Calculated properties

Crystal & Space group & Functional & Saturation magnetization [T] & Spin polarisation at the Fermi level [%] \\
\hline
FeCo14Zn & Amm2 & r2SCAN meta-GGA & 1.84 & -66 \\
BaCuPu$_2$N$_4$ & Cmcm & r2SCAN meta-GGA & 0.67 & 100 \\